Computed values

a free-standing (110) film of 4 cation layers cut from rutile (P42/mnm) TiO2, 2×1 cell, with 4 HF taken up on each face per 38 Å² cell | r2SCAN+rVV10 (remark: not checked against measurements) | surface stress f along the 5.90 Å cell axis (f > 0 for tension): -0.16 N/m | transverse surface stress (90° to the 5.90 Å cell axis, tensile > 0): 1.13 N/m | magnitude of the shear component of the surface stress along the 5.90 Å axis: 0.01 N/m